DFT results

Task: estimate the r2SCAN+rVV10 result for the reaction C2H3O2* → CH3* + CO2 at a full inhibitor layer of acetic acid (bound by AcOH → C2H3O2* + ½ H2; 5.2 per nm²) on bare cubic TaN(100), distorted (1.54 nm² cell) (remark: the ideal slab's distortion is peculiar to this cell).
Answer: C-C distance at the transition state, for a bond that the reaction breaks 2.18 Å, O-Ta interatomic distance at the TS geometry (shorter of two bonds broken in the reaction) 2.19 Å, oxygen–tantalum distance in the transition state for the longer of the two such bonds broken in the reaction 4.25 Å and lower limit on the imaginary-mode wavenumber at the TS 447 cm⁻¹